Calculated properties

TiSiAs [P4/nmm] by DFT (PBEsol) -> ρ(300 K) 19 μΩ cm
sodium trifluoroberyllate (NaBeF₃) [Cc, #9] by r2SCAN+rVV10 -> wavenumber of the lowest optical phonon at the Γ point 91 cm⁻¹, frequency of the highest optical mode at the Γ point (LO–TO splitting included) 1069 cm⁻¹
LaTiNbO₆ [Pna2₁, #33] by r2SCANh -> atomic volume 12 Å3/atom
Tl₂FeGaSe₄ [I-42m, #121] by r2SCAN+rVV10 -> atomic volume 26 Å3/atom